{"compound": "ReCaBr5Cl", "space_group": "P1, #1", "method": "r2SCAN", "remark": "not the ground state; doubtful: it includes the strain energy of another functional's geometry", "E_form [eV/atom]": -1.3}
{"compound": "Sc3C", "space_group": "R-3m, #166", "method": "PBEsol", "density of states N(E) averaged over approximately EF ± 0.2 eV [states/eV per atom]": 1.262, "Fermi-surface average of vF [10⁵ m/s]": 1.476, "G_VRH [GPa]": 25.43, "Hill Young's modulus EH [GPa]": 68.29, "C11 [GPa]": 152.1, "C12 [GPa]": 55.97}
{"compound": "SnZr5", "space_group": "Cmmm, #65", "method": "PET-OMat-S (machine-learned potential)", "remark": "without LO-TO splitting", "maximum zone-center phonon frequency (no LO-TO splitting) [cm⁻¹]": 180}
{"compound": "In5PSb4", "space_group": "R3m, #160", "system": "-3% biaxial strain in the (0001) plane", "method": "BLYP", "density of states N(E) averaged over approximately EF ± 0.2 eV [states/eV per atom]": 0.062, "total energy per atom referenced to zero strain [meV/atom]": 16.34, "half-trace of the in-plane stress tensor (compression negative) [GPa]": -2.437}
{"compound": "BeCdSSe", "space_group": "R3m", "method": "r2SCAN", "softest optical mode frequency at q = 0 (negative if unstable) [cm⁻¹]": 77.27, "κl,avg (300 K) [W/(m K)]": 3.759, "κL (⊥ c, 300 K) [W/(m K)]": 3.259, "direction-averaged lattice contribution to the thermal conductivity at 300 K with every element isotopically pure [W/(m K)]": 3.845}
{"compound": "SnCs2ClBr5", "space_group": "I4mm, #107", "method": "HSE06", "E_form [eV/atom]": -1.5}
{"compound": "ScLuCS", "space_group": "R3m, #160", "method": "optB88-vdW", "remark": "doubtful: it includes the strain energy of another functional's geometry", "E_form [eV/atom]": -1.5}
{"compound": "V2IrC", "space_group": "R3m", "method": "r²SCAN+SOC", "remark": "doubtful: it includes the strain energy of another functional's geometry", "E_form [eV/atom]": -0.6}
{"compound": "ZnAgCuSiSe4", "space_group": "I-4, #82", "method": "HSE06", "electron effective mass [m_e]": 0.15}
{"compound": "BiHgOSe", "space_group": "C2, #5", "method": "PBEsol", "bulk modulus B0 [GPa]": 35}
{"compound": "CsIrTe2", "space_group": "R-3m", "method": "r²SCAN+D3(BJ)-ATM", "remark": "doubtful", "average electronic part of the relative permittivity": 10.88, "polarization-averaged long-wavelength refractive index": 3.298}
{"compound": "MgHgSe2", "space_group": "Pmc21, #26", "system": "+3.6% biaxial strain in the (001) plane", "method": "r2SCAN", "cell volume per atom [A^3/atom]": 29}
{"compound": "Ca2SiGeO6", "space_group": "Fm-3m, #225", "method": "PBEsol", "cell volume per atom [A^3/atom]": 10}
{"compound": "AuLaMgGe2", "space_group": "I-4m2, #119", "method": "PET-MAD-S 1.6 (machine-learned potential)", "softest optical mode frequency at q = 0 (negative if unstable) [cm⁻¹]": 55.01}
{"compound": "1T-NbTe2", "method": "HSE06", "density of states N(E) averaged over approximately EF ± 0.2 eV [states/eV per atom]": 0.519, "Fermi-surface average of vF [10⁵ m/s]": 5.648}
{"compound": "Cu3AsTe4", "space_group": "I-42m, #121", "method": "PBEsol", "bulk modulus B0 [GPa]": 61}